DFT results

- Gd2BiO2 in I4/mmm: r²SCAN+rVV10 net magnetization 0.00 μB/atom
- MoAlGe in Fdd2: DFT (r2SCAN) net magnetization 0.00 μB/atom
- Mn7Sb10O18I8 in P-1: r²SCAN+U+rVV10 (remark: the magnetic order is undecided) net magnetization 0.12 μB/atom
- SrGa2B2O7 in Cmcm: hybrid DFT (HSE06) net magnetization 0.00 μB/atom
- Ta4SeS in P4mm: optB88-vdW net magnetization 0.00 μB/atom
- Sr23PdNb4O32 in Cm: DFT (r2SCAN) net magnetization 0.00 μB/atom
- Na3In2Sb3 in Cmcm: r²SCAN+rVV10 net magnetization 0.00 μB/atom
- DyRu2Si2 in I4/mmm: DFT (r2SCAN) (remark: 4f moments left out) net magnetization 0.00 μB/atom
- YPt2B in P6_222: DFT (r2SCAN) net magnetization 0.00 μB/atom
- zinc arsenide (Zn3As2) in P4_2/nmc: DFT (r2SCAN) net magnetization 0.00 μB/atom
- bismuth selenide (Bi2Se3) in R-3m: DFT (LDA) net magnetization 0.00 μB/atom
- Th3Ni3Sb4 in I-43d: HSE06+D3 net magnetization 0.00 μB/atom